DFT results

compound & system & theory & remark & result \\
\hline
AlFI on Al-terminated D0₂₃-ZrAl$_{3}$(110) & - & r2SCAN+rVV10//rev-vdW-DF2 & the same calculation in rev-vdW-DF2 missed its lab check & formation energy taking Al(s), HF(g), HI(g) and H$_{2}$(g) as the reference states -3.81 eV \\
CC(O)CHC(CF)O adsorbed on Al/Cu-terminated η2-CuAl(001) (axes b < c < a) & - & rev-vdW-DF2 & this method missed its lab check; the surface itself rearranges; some starts fell apart, so it may be short-lived & formation energy relative to CH$_{4}$(g), H$_{2}$O(g), HF(g) and H$_{2}$(g) 7.02 eV \\
CHOH(ads) on CH$_{3}$C-precovered Ir(111) with a CH$_{3}$C areal density of 5.8 × 10^14 cm⁻² & 1.03 nm² surface supercell & optB88-vdW//rev-vdW-DF2 & the same calculation in rev-vdW-DF2 missed its lab check on clean surfaces & E$_{f}$ [CH$_{4}$(g)/H$_{2}$O(g)/H$_{2}$(g) reference] 1.20 eV; coverage-induced change in adsorption energy from the clean surface (positive if weaker) 0.28 eV \\
SiH$_{3}$ on Ru(10$\bar{1}$5) with 2.4 Me-amd nm⁻² preadsorbed & 1.69 nm² cell, Me-amd: N,N'-dimethylacetamidinate & RPBE//rev-vdW-DF2 & the same calculation in rev-vdW-DF2 missed its lab check on clean surfaces; an adsorbed state may be short-lived & energy of formation from SiH$_{4}$(g) and H$_{2}$(g) -1.32 eV \\